Calculations on a defect pair of the H interstitial and Si substituting for Al in rhombohedral AlLaO₃ with HSE (remark: Si_Al–H_i(+2) is lower with its parts further apart) yield an association energy (Si_Al⁺¹ + Hᵢ⁺¹ -> (Si_Al–Hᵢ)⁺², energy released on pairing) of -0.25 eV.